Q: What does rev-vdW-DF2 give for MoN(PF3) adsorbed on the Mo/N-terminated (001) surface of β-Mo2N?
A: The r(Mo–N) within the adsorbate is 1.85 angstrom.